First-principles data

r2SCAN+rVV10 run on a shorted capacitor of polar (Pca21) ZrO2 (001) between Ti-ended TiN(111) electrodes, 8 cation planes thick, rock-salt TiN strained to fit the film, abrupt single-domain model, polarization counted from cubic fluorite, with 1 O added for each outermost cation at its top interface, polarized away from the top interface (remark: not checked against measurements) finished: P⊥(mid-film)/P⊥(bulk) = 82 %
r2SCAN molecular dynamics run on chlorinated rutile TiO2(110), with 2.6 terminal Cl and 2.6 bridging Cl per nm², recoil ejection of O from the surface, individual trajectory of oxygen recoiling perpendicularly outward from 1.26 Å below the slab's highest atom, initial kinetic energy 8.582 eV, 2 O–Ti bonds to the surface, 0 K, 1.15 nm² cell finished: normal kinetic energy of the O atom at 5.53 fs = 6.39 eV, normal kinetic energy of the O atom at 12.59 fs = 3.35 eV, normal kinetic energy of the O atom at 22.21 fs = 1.80 eV, normal kinetic energy of the O atom at 33.07 fs = 0.99 eV, normal kinetic energy of the O atom at 50.27 fs = 0.55 eV
r2SCAN run on oxygen at an interstitial site near the junction of monoclinic-phase HfO2(001) and amorphous SiO2, 2.3 Å into the monoclinic HfO2 from interface 2, bonded to 3 Hf at charge 0, bonded to 3 Hf at charge -2 (remark: one site in one model; a metastable level in HSE06; the defect moves or rebonds away from this site; the same calculation in HSE06 missed its lab check) finished: 0/-1 transition energy with respect to the valence-band top of monoclinic HfO2 = 1.33 eV
ωB97M-V/SMD//B3LYP-D4 with no outer waters run on [Hf(C4H5NO4)(OH)2(H2O)3](aq), dodecahedral, singlet, ligand bound by 1 amine N and 2 carboxyl O; ligand, in any protonation state: iminodiacetate finished: highest occupied molecular orbital (HOMO) energy = -10.002 eV, lowest unoccupied molecular orbital (LUMO) energy (state may be diffuse) = 0.603 eV, gas-to-solution transfer energy (continuum solvent model) = -242.2 kJ mol⁻¹, magnitude of the dipole moment = 10.70 D
HISS run on F on O's site in amorphous In-Ga-Zn oxide (In:Ga:Zn = 4:1:1), at an O site originally bonded to In at 2.08 Å, In at 2.12 Å, In at 2.13 Å (remark: a learned potential made the glass; not checked against measurements; one site in one model; one of its charges may have a lower form; the ion has left its site, so it's more like an interstitial near a neutral vacancy; includes a lasting rearrangement of the glass) finished: (-/+) transition level below the conduction band = -0.60 eV
harmonic transition-state theory on r2SCAN+rVV10//rev-vdW-DF2 run on surface reaction CCCHCHO* + O* ⟶ CCCHCO* + OH* on the Rh(100) slab (remark: the same calculation in rev-vdW-DF2 missed its lab check on barriers) finished: base-10 logarithm of the per-site forward rate constant in s⁻¹ at 200 °C and unit coverages = -3.2, base-10 logarithm of the per-site forward rate constant in s⁻¹ at 300 °C and unit coverages = -0.4, base-10 logarithm of the per-site forward rate constant in s⁻¹ at 400 °C and unit coverages = 1.5, log₁₀(k_−1/s⁻¹), reverse step, per site with θ = 1 for each reacting adsorbate, T = 300 °C = -1.1
r2SCAN run on a-GaZnO (Ga:Zn = 2:1), O atom (bonded to 2 Ga and 1 Zn; 3.01 Å from the defect) at an O vacancy (charge +2; the missing O was bonded to 2 Ga and 1 Zn; nearest metals Zn at 1.9 Å, Ga at 1.9 Å, Ga at 3.0 Å, Zn at 3.3 Å and Ga at 3.5 Å) (remark: such values missed their lab check; a learned potential made the glass) finished: ¹⁷O C_Q = 3.48 MHz, EFG asymmetry parameter η = 0.24
r2SCAN ΔSCF on r2SCAN+rVV10 geometries run on SnO2(110) (rutile, clean surface), N atom (in C9H17HfN2; bonded to 2 C and Hf; N-C 1.45 to 1.46 Å, N-Hf 2.04 Å) of reacted HfCp(NMe2)3 (split into C9H17HfN2 (on O) and C2H6N (on Sn)), adsorbed at a surface density of 0.78 × 10¹⁴ per cm² (remark: its lab check passed, but had no case like this; other products may be lower) finished: N 1s binding energy (referenced to the vacuum level of the adsorbate-free surface, calibrated to one measured line) = 403.91 eV
r2SCAN+rVV10 run on hydroxylated bixbyite In2O3(111), with 3.4 bridging OH per nm², reaction OH* + tBuOH → OtBu* + H2O (surface group's replacement), 1.78 nm² cell (remark: not checked against measurements; the barrier may be largely the molecule's release from another site; the product isn't quite the equation's) finished: activation energy from the adsorbed state = 0.30 eV, saddle-point energy relative to the separated reactants = -1.05 eV, activation energy of the reverse reaction starting from the adsorbed products = 0.00 eV, overall energy barrier including desorption (largest rise from any state to a later one) = 1.02 eV
r2SCAN ΔSCF on r2SCAN+rVV10 geometries run on bare Pt(111), O atom (bonded to C; O-C 1.14 Å; one of 3 alike) of intact adsorbed Mo(CO)6, coverage 0.94 per nm² (remark: its lab check passed, but had no case like this; at best metastable, as a reacted form is lower; a charge-transfer final state, so the main line may lie higher) finished: O 1s BE (vs. EF, one-point calibration to experiment) = 532.35 eV
PBEsol ΔSCF on r2SCAN+rVV10 geometries run on bare Ge(100), with buckled dimers (p(2×2)), S atom (bonded to H and C, and to Ge of the surface) of intact adsorbed MeSH, coverage 0.78 per nm² (remark: not checked against measurements; less sure, as electrons probably drifted into a level that the hole pulls down) finished: core-level S 2p3/2 binding-energy shift (relative to S bonded to H and C in gaseous MeSH) = -0.59 eV
rev-vdW-DF2//r2SCAN+rVV10 run on α-cristobalite SiO2(101) with 4.9 NH2 per 100 Å², etch step (*O)3Si(NH2) + HF(g) → (*O)2SiF(NH2) + *OH (HF breaking the Si-O back bond, with a neighbouring group of the surface as the proton's relay), periodic slab with a lateral area of 1.63 nm² (remark: not checked against measurements; the surface is metastable, as it has a lower form) finished: reactant adsorption energy (negative if bound) = -0.67 eV, product energy relative to the separated reactants = -0.16 eV, net energy change from non-interacting reactants to product at the preferred site among those tested = -0.47 eV
RPBE at r2SCAN's lattice run on zinc-blende GaAs in F-43m, Be on Ga's site next to N on As's site, charge -1, C3v symmetry, local vibrational mode: the 3rd highest of 4 finished: harmonic vibrational frequency (64-site supercell, single k-point) = 379 1/cm
r2SCAN+rVV10 run on Mn3 cluster on Ir(111), lowest total energy among the structures sampled, no cluster-surface reaction (remark: this method missed its lab check) finished: −E_form per atom of the adsorbed cluster, relative to isolated adatoms (positive = stable) = 0.03 eV, binding energy of one atom to the rest of the adsorbed cluster, relative to an isolated adatom (positive if bound) = 0.15 eV, cluster binding energy per atom with respect to atoms in vacuum (> 0 if bound) = 3.98 eV
RPBE//r2SCAN+rVV10 run on amorphous Si2N2O terminated with 1.7 NH2, 3.4 OH and 3.4 NH groups per nm², etch step (*N)(*O)2Si(NH2) + HCl(g) → (*O)2SiCl(NH2) + *NH (HCl breaking the Si-N back bond), site: Si, initial bonds: O 1.63 Å, O 1.64 Å, N 1.71 Å, N 1.72 Å, bond broken: 1.72 Å, cell area: 1.18 nm² (remark: not checked against measurements; a proton is already shared or passed in the adsorbed state; one patch of a glass that a learned potential made; one site of one small amorphous model; the surface is metastable, as it has a lower form) finished: reactant adsorption energy (negative if bound) = -0.32 eV
r2SCAN run on amorphous In-Ga oxide (In:Ga = 3:1), O atom (bonded to 4 In; 3.38 Å from the defect) at an O vacancy holding one H (charge +1; as H on metal; the missing O was bonded to 3 In and 1 Ga; nearest metals Ga at 1.8 Å, In at 2.2 Å, In at 2.3 Å, In at 2.8 Å and Ga at 3.4 Å) (remark: not checked against measurements; a learned potential made the glass; without the cell's charged background, about 0.2 eV higher per unit of positive charge; with the core hole its sign may differ) finished: initial-state O 1s core-level binding energy shift relative to the O average in the defect-free film = 0.19 eV, change in the atom's initial-state O 1s binding energy on introducing the defect = 0.03 eV